Calculated properties

MgCdZn₄Se₆ (Pmm2) by DD-RSH-CAM → calculated band gap 2.82 eV
trititanium aluminide (P6₃/mmc) by LDA (VWN) → calculated band gap 0.00 eV [experiment: band gap 0 eV (metallic, no gap)]